Calculated properties

amorphous form of In₂O₃, In atom (bonded to 5 O at 2.05 to 2.32 Å), sample 6, generated by quenching, no defect introduced
functional: HSE06 on r2SCAN geometries
remark: such values missed their lab check, which had only other elements; a learned potential made the glass
C_Q (e²qQ/h) of ¹¹⁵In: -201 MHz

aqueous conversion of [Pt(C6H5N3)(OH)4(H2O)] (octahedral, singlet, ligand bound by 1 ring N, protonated at ring N) to [Pt(C6H4N3)(OH)3(H2O)2] (octahedral, singlet, ligand bound by 1 ring N), balanced by liquid water; ligand, in any protonation state: benzotriazole
functional: LC-ωPBE-D3(BJ)/SMD//B3LYP-D4 with no outer waters
remark: not checked against measurements
standard Gibbs free energy change at 25 °C: 8.4 kJ/mol

amorphous mixed oxide of indium, gallium and zinc in the atomic proportions 4:1:1, O atom (bonded to 1 In, 1 Ga and 1 Zn at 1.82 to 2.23 Å), sample 7, generated by quenching, no defect introduced
functional: DFT (r2SCAN)
remark: such values missed their lab check; a learned potential made the glass
¹⁷O C_Q: 5.95 MHz
quadrupolar asymmetry parameter η_Q: 0.67

SiHCl₃* → SiHCl₂* + Cl* on tetragonal MoSi₂(112), Si-terminated, 8.1 CO nm⁻² precoverage, 1.24 nm² surface supercell
functional: harmonic transition-state theory on optB88-vdW//rev-vdW-DF2
remark: the same calculation in rev-vdW-DF2 missed its lab check on clean surfaces' barriers; the layer has a lower arrangement that the search missed; the barrier may be too high, as the path starts above the reactants' lowest state; the surface itself rearranges; counts from the reactant's rearranged layer; the top may be too high, as its layer is in a higher form than the reactant's; may include a further rebuilding of the surface; a lower path, on which other bonds change too, may exist; may be too fast, as any rise to the separated fragments isn't counted
decadic logarithm of the reactive sticking coefficient at 300 °C in the absence of blocking by the layer: -13.0

amorphous mixed oxide of indium, gallium and zinc in the atomic proportions 2:3:1, In atom (with a share of the trapped electrons; neighbours O at 2.12, 2.18, 2.21 and 2.23 Å; nearest metal Ga at 2.61 Å; 1.56 Å from the defect) at an O vacancy with one H 4.2 Å away (charge -1; as H on metal; the missing O was bonded to 2 In and 2 Ga; the metals nearest to the vacant site are In at 1.6 Å, Zn at 1.8 Å, Ga at 1.9 Å, Ga at 3.1 Å and Ga at 3.6 Å)
functional: DFT (r2SCAN)
remark: such values missed their lab check, which had only other elements; a learned potential made the glass; it may ionize in a larger cell; metals trap two of the electrons, and in HSE06 such forms are almost never as stable as charge +1
C_Q (e²qQ/h) of ¹¹⁵In: -189 MHz
quadrupolar asymmetry parameter η_Q: 0.89

non-crystalline InGaZnO₄ carrying 6.9 OH per nm² of surface, C atom (in C7H11NZr; bonded to 3 H and N; one of 2 alike) of the adsorbed product of the step O-H* + O-Zr(C5H5)(NMe2)2* → (O)2Zr(C5H5)(NMe2)* + HNMe2 (earlier: ZrCp(NMe2)3 binds at O-H and loses NMe2 as HNMe2), θ = 0.86 nm⁻²
functional: PBEsol ΔSCF on r2SCAN+rVV10 geometries
remark: not checked against measurements; one small patch, and a learned potential made the glass; the surface is metastable, as it has a lower form; the product may have lower forms
XPS chemical shift of C 1s relative to carbon bonded to 3 H and N in gaseous cyclopentadienyl tris(dimethylamino)zirconium: -0.12 eV

a single Al adatom on Au(111) under 3% of biaxial compression
functional: RPBE
remark: not checked against measurements
lowest hopping diffusion barrier: 0.063 eV
adatom–surface atom exchange barrier, E_ex: 0.126 eV

B1 magnesium oxide, Tc-on-Mg substitution, charge 0, spin 1/2, about D4h symmetry, nucleus: Tc with 6 O at 2.15 to 2.21 Å, part of the defect and with the most spin
functional: hybrid DFT (HSE06)
remark: not checked against measurements
C_Q(⁹⁹Tc): 45.9 MHz
electric field gradient asymmetry parameter: 0.00

gaseous Si(nBu)Cl3, name: butyltrichlorosilane
functional: binary-encounter-Bethe (BEB) theory on G0W0 levels//ωB97X-D3(BJ)
remark: not checked against measurements
total electron impact ionisation cross-section at 12 eV: 0.115 Å²
total electron impact ionisation cross-section at 15 eV: 2.61 Å²
total electron impact ionisation cross-section at 20 eV: 8.43 Å²
total electron impact ionisation cross-section at 30 eV: 16.6 Å²
total electron impact ionisation cross-section at 50 eV: 23.1 Å²
total electron impact ionisation cross-section at 70 eV: 24.2 Å²

α-alumina, C–Si defect pair (C_Al–Si_Al), charge -1, spin 1/2, about C1 symmetry, nucleus: O with 1 C at 1.43 Å and 3 Al at 1.92 to 2.07 Å, 1.43 Å from the atom with the most spin
functional: PBEsol on HSE06 geometries
Fermi contact hyperfine coupling a_iso of ¹⁷O: -13.4 MHz
anisotropic ¹⁷O hyperfine coupling constant b (A∥ = a + 2b): -10.8 MHz
¹⁷O quadrupole coupling constant: -7.44 MHz
spin-up minus spin-down electron count in the atom's Voronoi cell: 0.059 electrons

the reaction SiF2I2* → SiF2I* + I* on Co/Si-terminated CoSi2(110)
functional: rev-vdW-DF2
remark: this method missed its lab check
intrinsic activation energy of the surface step, from the adsorbed reactant: 0.13 eV
apparent activation energy relative to the gas-phase reactant: -0.69 eV

Pd_Si in ScSi(010) (Sc-terminated, site depth 0.4 Å), b > a > c
functional: rev-vdW-DF2
remark: this method missed its lab check on pure metals; reference state: run without spin, though it may be magnetic
energy of segregation from the corresponding site 5.4 Å deep to this site (negative if favorable): -0.22 eV